DFT results

Compound & Symmetry & Theory & Result \\
\hline
Sc3Ni4Ge2Si2 & Immm & DFT (r2SCAN) & mean Bader basin volume (Sc) 10.5 Å³; mean Bader basin volume (Ni) 13.8 Å³; mean Bader basin volume (Ge) 21.4 Å³; mean Bader basin volume (Si) 14.7 Å³ \\
Ta2FePd & P4/mmm & DFT (r2SCAN) & nearest neighbours (Ta–Fe) 2.62 Å; nearest neighbours (Ta–Pd) 2.87 Å \\
K3MnN3 & C2/m & DFT (r2SCAN) & energy of formation -0.31 eV/atom \\
C20H16F8I4O4 & P-1 & r2SCAN+rVV10 & electrons per atom (filled shells, I 5p) 4.8; band centre from the valence band top (filled shells, I 5p) -1.58 eV; electrons per atom (filled shells, F 2p) 5.2; band centre from the valence band top (filled shells, F 2p) -6.18 eV \\
Ba2MnPd3As4 & P-4m2 & DFT (r2SCAN) & field gradient Vzz (Ba) -1.48 ×10²¹ V/m²; field gradient's asymmetry (Ba) 0.02; quadrupole coupling size (Ba) 8.44 MHz; highest NQR line (Ba) 4.22 MHz; field gradient Vzz (Mn) 1.94 ×10²¹ V/m²; field gradient's asymmetry (Mn) 0.00 \\
Pb2TcBr8 & C2/m & hybrid DFT (HSE06) & calculated band gap 2.22 eV \\
LaFe4B4 & P42/n & DFT (r2SCAN) & field gradient Vzz (B) 1.10 ×10²¹ V/m²; field gradient's asymmetry (B) 0.35; quadrupole coupling size (B) 1.08 MHz; highest NQR line (B) 0.550 MHz \\
Mg2Co5AlB2 & P4/mbm & DFT (r2SCAN) & unscreened plasma energy of free electrons 3.50 eV; least unscreened plasma energy over polarisations 2.59 eV; lowest plasmon 16.28 eV; plasmonic quality −ε1/ε2 at 633 nm 0.02; sunlight absorbed by an opaque piece 46 %; daylight through a 10 nm film 32 % \\
RbCaCuH4 & P21/m & r2SCAN+SOC & valence spin splitting 0.00 meV; valence spin splitting coefficient α 0.00 eV Å; conduction spin splitting 0.00 meV; conduction spin splitting coefficient α 0.00 eV Å \\
ScZrFe & C2/m & DFT (r2SCAN) & electrons per atom (filled shells, Sc 3d) 1.8; band centre from the Fermi level (filled shells, Sc 3d) -1.22 eV; electrons per atom (filled shells, Zr 4d) 3.2; band centre from the Fermi level (filled shells, Zr 4d) -1.63 eV; electrons per atom (filled shells, Fe 3d) 6.8; band centre from the Fermi level (filled shells, Fe 3d) -2.33 eV \\
HgInVCl6 & C2 & r2SCAN+U+rVV10 & energy above hull 116 meV/atom; density 3.37 g/cm³; formation energy with spin-orbit coupling -1.178 eV/atom \\
Y6ZnIn5 & Cmmm & DFT (r2SCAN) & width of hyperbolic range 0.00 eV; mean interband ε2 from 800 to 2500 nm 27 \\
BaScBi & I4/mmm & r2SCAN+rVV10 & volume 34.2 Å³/atom \\
Sr & P63/mmc & DFT (r2SCAN) & interband ε2 (0.5 eV) 37; interband ε2 (0.75 eV) 41; interband ε2 (1 eV) 24; interband ε2 (1.25 eV) 17; interband ε2 (1.5 eV) 14; interband ε2 (2 eV) 7.0 \\
Sr2UMoO6 & P21/c & r2SCAN+U & mean electron mass 2.80 m_e \\
LiPdCd & P3m1 & DFT (r2SCAN) & interband ε2 (0.5 eV) 26; interband ε2 (0.75 eV) 27; interband ε2 (1 eV) 14; interband ε2 (1.25 eV) 16; interband ε2 (1.5 eV) 15; interband ε2 (2 eV) 14 \\
V3Cr3Ga2 & R32 & DFT (r2SCAN) & log moment slope with log volume 1.62; hydrostatic bulk modulus 111 GPa \\
Ti2Mn3Ru & P63/mmc & DFT (r2SCAN) & volume 14.1 Å³/atom \\
CaZrN2 & R-3m & r2SCAN shifted to the HSE06 gap & calculated onset above band gap 0.73 eV; onset of direct absorption at 10 per μm 2.27 eV; direct absorption at 589 nm 0.00 per μm; efficiency of an ideal solar cell 0.5 μm thick by direct absorption 11.6 % \\
ScZr2Al & P4/mmm & DFT (r2SCAN) & unscreened plasma energy of free electrons 3.55 eV; lowest plasmon 15.55 eV; plasmonic quality −ε1/ε2 at 633 nm 0.33; sunlight absorbed by an opaque piece 38 %; daylight through a 10 nm film 23 %; width of hyperbolic range 0.00 eV \\
BaLaAuTe3 & P21/m & r2SCAN+SOC & r2SCAN gap with the coupling 0.67 eV \\
C14H14BrNO3 & P-1 & r2SCAN+rVV10 shifted to the HSE06 gap & refractive index at 589 nm (along a) 1.63; refractive index at 589 nm (at 41° from c) 1.91; refractive index at 589 nm (at 25° from b) 2.17 \\
Fr2ScInF6 & Fm-3m & DFT (r2SCAN) & mean electron mass 0.84 m_e \\
W3FeB3 & Cmcm & DFT (r2SCAN) & electrons per atom (filled shells, W 5d) 4.9; band centre from the Fermi level (filled shells, W 5d) -4.12 eV; electrons per atom (filled shells, Fe 3d) 6.8; band centre from the Fermi level (filled shells, Fe 3d) -2.87 eV; electrons per atom (filled shells, B 2p) 2.6; band centre from the Fermi level (filled shells, B 2p) -5.62 eV \\